Simulation summary

Compound; Symmetry; Functional; Result
C3H4KN7O; P2_1; r2SCAN+rVV10; "shortest O–H bond length 0.98 angstrom; shortest N–H bond length 1.05 angstrom; shortest C–H bond length 1.08 angstrom; nearest-neighbour spacing d(N–N) 1.31 angstrom; shortest C–N bond length 1.33 angstrom; shortest K–O bond length 2.67 angstrom"
C9H6N3O7Tb; P-1; r2SCAN+rVV10; shortest Tb–O bond length 2.32 angstrom
NiZr2Se6; C2/m; r2SCAN+rVV10; "shortest Ni–Se bond length 2.29 angstrom; shortest Zr–Se bond length 2.70 angstrom"
CuNb2S4; P3m1; r2SCAN+rVV10; "shortest Cu–S bond length 2.18 angstrom; shortest Nb–S bond length 2.46 angstrom"
Sr2BiV3O11; P-1; r2SCAN; "shortest V–O bond length 1.65 angstrom; shortest Bi–O bond length 2.20 angstrom; shortest Sr–O bond length 2.44 angstrom"
Mo3N2; R-3m; r2SCAN; shortest Mo–N bond length 2.13 angstrom
Ti5NbO12; C2/m; r2SCAN+U; "shortest Ti–O bond length 1.93 angstrom; shortest Nb–O bond length 1.98 angstrom"
BaFe3(PO4)3; Imma; r2SCAN+U; "shortest P–O bond length 1.52 angstrom; shortest Fe–O bond length 2.00 angstrom; shortest Ba–O bond length 2.73 angstrom"
GaVO2; R-3m; r2SCAN; "shortest V–O bond length 1.99 angstrom; shortest Ga–O bond length 2.06 angstrom"
α-GeSe; Pnma; r2SCAN+rVV10; shortest Ge–Se bond length 2.56 angstrom
AuPS2; Pm; r2SCAN+rVV10; "shortest P–S bond length 2.00 angstrom; shortest Au–P bond length 2.26 angstrom"
ZrVO4; P2/c; r2SCAN+U; "shortest V–O bond length 1.82 angstrom; shortest Zr–O bond length 2.13 angstrom"
Ca2Cu; Pnma; r2SCAN+rVV10; "nearest-neighbour spacing d(Cu–Cu) 2.46 angstrom; shortest Ca–Cu bond length 2.97 angstrom"
ScAs3S6; P2_1/m; r2SCAN+rVV10; "shortest As–S bond length 2.25 angstrom; shortest Sc–S bond length 2.63 angstrom"
LaCuTeS; P2_1/c; r2SCAN; "shortest Cu–S bond length 2.30 angstrom; shortest Cu–Te bond length 2.64 angstrom; shortest La–S bond length 2.88 angstrom"
InSe2; C2/m; r2SCAN+rVV10; "nearest-neighbour spacing d(Se–Se) 2.36 angstrom; shortest In–Se bond length 2.65 angstrom"
Fe2Te; P-3m1; r2SCAN+rVV10; "nearest-neighbour spacing d(Fe–Fe) 2.29 angstrom; shortest Fe–Te bond length 2.64 angstrom"
C7H7CeN2O8; P-1; r2SCAN+rVV10; "shortest O–H bond length 0.98 angstrom; shortest C–H bond length 1.08 angstrom; shortest C–O bond length 1.24 angstrom; shortest C–N bond length 1.33 angstrom; shortest Ce–O bond length 2.46 angstrom"
ordered inverse spinel zinc orthostannate; P4_122; r2SCAN; "shortest Zn–O bond length 1.97 angstrom; shortest Sn–O bond length 2.03 angstrom"
NpMn2Si2; I4/mmm; r2SCAN; "nearest-neighbour spacing d(Si–Si) 2.37 angstrom; shortest Mn–Si bond length 2.47 angstrom; shortest Np–Si bond length 3.09 angstrom"
EuFe4P12; Im-3; r2SCAN; "shortest Fe–P bond length 2.25 angstrom; shortest Eu–P bond length 2.98 angstrom"
monoclinic Cu2SiS3; -; r2SCAN; "shortest Si–S bond length 2.10 angstrom; shortest Cu–S bond length 2.27 angstrom"
AgMo6S8; R-3; r2SCAN; "shortest Ag–S bond length 2.41 angstrom; shortest Mo–S bond length 2.42 angstrom"
Sr3Pt2In2; Pbcm; r2SCAN; "shortest Pt–In bond length 2.75 angstrom; shortest Sr–Pt bond length 3.13 angstrom; shortest Sr–In bond length 3.29 angstrom"
Gd2GeO5; P2_1/c; r2SCAN; "shortest Ge–O bond length 1.71 angstrom; shortest Gd–O bond length 2.27 angstrom"
Gd4B3C4; P2/m; r2SCAN; "shortest B–C bond length 1.46 angstrom; shortest Gd–C bond length 2.29 angstrom"
Co3In2S2; R-3m; r2SCAN; "shortest Co–S bond length 2.16 angstrom; shortest Co–In bond length 2.65 angstrom"
BaSb2O6 (barium antimonate); P-31m; r2SCAN; "shortest Sb–O bond length 2.00 angstrom; shortest Ba–O bond length 2.72 angstrom"
SmHoS2Br2; Pmm2; r2SCAN+rVV10; "shortest Ho–S bond length 2.72 angstrom; shortest Sm–S bond length 2.74 angstrom; shortest Ho–Br bond length 2.80 angstrom; shortest Sm–Br bond length 2.86 angstrom"
CsCl-type ZrOs; -; r2SCAN; shortest Zr–Os bond length 2.83 angstrom
Nd2BiO2; I4/mmm; r2SCAN; "shortest Nd–O bond length 2.33 angstrom; shortest Nd–Bi bond length 3.66 angstrom"
CaCoP; P4/nmm; r2SCAN+rVV10; "shortest Co–P bond length 2.21 angstrom; shortest Ca–P bond length 2.93 angstrom"